Simulation summary

Calculations on Ca₂In₄S₅O₃ (Cm, #8) with r2SCAN yield a static permittivity of 14.

Calculations on CuAgGa₂Br₈ (C2, #5) (under 1.5 GPa pressure) with PBEsol yield a static permittivity of 6.

Calculations on MgBe2F6 (P-31m) with r2SCAN yield a static permittivity of 12.

Calculations on Ba₂SH₂ (P-3m1, #164) (under 6 GPa pressure) with r2SCAN yield a static permittivity of 9.

Calculations on SrLa2SnO6 (R-3) with r2SCAN yield a static permittivity of 20.

Calculations on MgLuNO (Pmma, #51) with r2SCAN+D3(BJ)-ATM yield a static permittivity of 42.

With r2SCAN, we obtain for LaCS (C2/m, #12) a static permittivity of 16.

With r2SCAN, we obtain for BaGeTeO₆ (P-6c2, #188) a static permittivity of 9.

With r2SCAN, we obtain for Mg4SeTe3 (R3m) (-2.4% biaxial strain in the (0001) plane) a static permittivity of 7.

Calculations on Ca4AsSeSCl (I-4m2) (+1% uniaxial strain along [100]) with r2SCAN yield a static permittivity of 12.

With PBEsol, we obtain for Zn₄SSe₃ (Cm, #8) (-1% (001) biaxial strain) a static permittivity of 10.

Calculations on InAl4P5 (I-4m2) with r2SCAN yield a static permittivity of 10.